Calculated properties

low-density a-InGaZnO4 (ρ = 4.75 g/cm³), O atom (bonded to 2 Ga and 1 Zn; 3.10 Å from the defect) at interstitial H (charge -1; as a hydroxyl; nearest metals Ga at 2.4 Å, Zn at 2.6 Å, In at 2.6 Å, Ga at 3.0 Å and Ga at 3.1 Å); r2SCAN (remark: such values missed their lab check; a learned potential made the glass; metals trap two of the electrons, and in HSE06 such forms are almost never as stable as charge +1; includes a lasting rearrangement of the glass; the sign means little, as η is near 1); C_Q(¹⁷O): -5.09 MHz; electric field gradient asymmetry parameter: 0.91